{"formula": "YBiC3N6", "sg": "Cm", "xc": "r²SCAN", "mean distance from the Bi site to its 7 nearest neighbours [Å]": 2.502}